Within r²SCAN, the (101) TiPd3Zn2 surface [P4/mmm] (11.0 Å thick film) is found to have a WF of 4.2 eV.

Within vdW-DF, Ba3Pt4Sn4 [I-42m] is found to have a D(E) averaged from about 0.4 eV below to about 0.4 eV above E_F of 0.627 states/eV per atom.

Within MS1, neutral antisite tungsten on the indium sublattice in WPt6In [P4/mmm] (32-atom cell, chemical potentials of the pure elements) (remark: doubtful: it includes the strain energy of another functional's geometry) is found to have a ΔE_f of 2.1 eV.

Within GGA-PBEsol, bromine incorporated on the iodine sublattice in SrH4O2I2 [C2/m] (1 out of 6) is found to have a calculated maximum gap around the Fermi energy of 4.255 eV and a calculated E_gap (HOMO-LUMO) of 4.255 eV.

Within mBEEF, BaIrO2 [Cmcm] (remark: doubtful: it includes the strain energy of another functional's geometry) is found to have a formation energy from the elements of -1.7 eV per atom.

Neutral antisite selenium on the tellurium sublattice (site 1 of 2) in ordered W0.5Mo0.5S0.5SeTe0.5 [P3m1] (48-atom supercell) was studied in HSE06+D3(BJ), where its calculated E_gap (HOMO-LUMO) equals 0.000 eV.

The (11-20) surface of Ti3CrN4 [R-3m] (5.9 Å film) was studied in GGA-PBEsol (remark: doubtful), where its total magnetic moment per atom equals 0.0 μB per atom.

Within GGA-PBEsol, ordered Ta0.75Nb0.25Fe3 [Im-3m] is found to have a mass per unit volume of 11.38 g/cm^3, a mean NN distance of 2.562 Å, a lattice constant a of 7.251 Å, a mean nearest-neighbour (NN) distance of niobium for a coordination number of 12 of 2.562 Å and a mean nearest-neighbour (NN) distance of tantalum for a coordination number of 12 of 2.564 Å.

Selenium incorporated on the tellurium sublattice in CuInSiTe4 [I-4] (1 out of 20) was studied in HSE, where its substitutional energy equals -0.4 eV.

Within optB86b-vdW, TiWB2 [Amm2] is found to have a D(E) averaged from about 0.4 eV below to about 0.4 eV above E_F of 0.229 states/eV per atom.

A neutral copper monovacancy (12-fold site) in Cu7Zn2 [P-62m] (27-atom supercell) was studied in optPBE-vdW, where its D(E) averaged from about 0.4 eV below to about 0.4 eV above E_F equals 0.288 states/eV per atom.

Within SCAN+rVV10, neutral antisite molybdenum on the tantalum sublattice (site 3 of 4) in Ta5MoN6 [P-6] (36-atom supercell) is found to have a D(E) averaged from about 0.4 eV below to about 0.4 eV above E_F of 0.316 states/eV per atom.

the (010) Ni3Cu surface [C2/m] (3.7 Å thick film) was studied in HSE (remark: doubtful), where its WF equals 4.2 eV.

Cadmium incorporated on the aluminum sublattice in L10 TiAl (1 out of 16) was studied in r2SCAN+rVV10 (remark: doubtful), where its substitutional energy equals 1.0 eV.

W substituting for V in MgVO3 [Cmcm] (1 in 8) was studied in r²SCAN, where its M_tot per cell equals 7 μ_B and its maximum spin magnetic moment on a single atom equals 0.866 μ_B.

the (001) Y3Cu4Si2 surface [C2/m] (7.7 Å thick film) was studied in LDA, where its WF equals 4.0 eV.